Computed values

Q: What does B2GP-PLYP-D3(BJ)//ωB97X-D3(BJ) give for the gas-phase dissociative ionization e⁻ + WO2(OEt)2 → WO(OEt)2 + O⁺ + 2 e⁻ (remark: not checked against measurements)?
A: The thermodynamic threshold (T = 0 K) is 20.72 eV.

Task: estimate the HSE06 hybrid DFT result for free-standing monolayer MoSi2N4 (remark: such values missed their lab check).
Answer: valence band edge position relative to vacuum -5.79 eV

Q: What does RPBE give for an isolated Cu adatom on the bare ZrN(100) surface (remark: the same calculation in r2SCAN+rVV10 missed its lab check on barriers; the program warned about an electronic state)?
A: The E_a for hopping along the fast-diffusion direction is 0.029 eV.

Q: What does LDA on rescaled PBEsol geometries give for the (110) surface of CoSi2 (fluorite structure, unreconstructed, terrace ending in a whole Si-Co-Si layer, vicinal to (111), second lowest-energy edge termination in PBEsol at midway chemical potentials, whose least coordinated atom is Si with 3 neighbours, with 1 more Si atom per period than the crystal and its terraces would have) (remark: not checked against measurements)?
A: The specific surface energy (chemical potentials midway between the pure elements' limits) is 2.72 J m-2.

Task: estimate the r2SCAN+rVV10 result for pseudomorphic Pd on bare WC(0001), ending in W (2 monolayers).
Answer: electronic work function (EWF) 5.30 eV, closest film–substrate contact to W, first film layer 2.68 Å, Bader charge q per atom, first atomic layer -0.30 e, magnitude of the Hirshfeld spin population N↑ − N↓ per atom in the top layer 0.00 μB and d-band center of the top layer relative to the Fermi level -1.52 eV

Task: estimate the rev-vdW-DF2 result for the reaction 4/3 AlH3(N(CH3)3)(g) + 1/2 [RhCl(CO)2]2(g) → RhAl(s) + 1/3 AlCl3(g) + 4/3 N(CH3)3(g) + 2 CO(g) + 2 H2(g) (remark: this method missed its lab check, putting depositions too far uphill).
Answer: ΔE_rxn (electronic) -1.52 eV, thermodynamic driving force as ΔG of reaction at 200 °C, each gas at 1 bar -4.05 eV, thermodynamic driving force as ΔG of reaction at 300 °C, each gas at 1 bar -4.53 eV and thermodynamic driving force as ΔG of reaction at 400 °C, each gas at 1 bar -5.01 eV

Task: estimate the r2SCAN+rVV10 result for the reaction Ru(EtCp)2 → C14H17Ru* + H* (by C-H scission; Ru(EtCp)2 = bis(ethylcyclopentadienyl)ruthenium) at a full inhibitor layer of aniline (bound by aniline + OH* → C6H6N* + H2O; 3.6 per nm²) on wurtzite CoO(0001) with 5.7 bridging OH per nm² (a model of cobalt's native oxide) (1.40 nm² cell) (remark: not checked against measurements; other bonds change too).
Answer: energy change of reaction from isolated reactants to adsorbed products 0.49 eV

Task: estimate the rev-vdW-DF2 result for the reaction chd* → cyclo[CH2CHCHCHCHCH]* + H* on Ru(0001) (chd: 1,3-cyclohexadiene) (remark: this method missed its lab check).
Answer: activation energy from the adsorbed reactant 0.02 eV and apparent activation energy relative to the gas-phase reactant -2.46 eV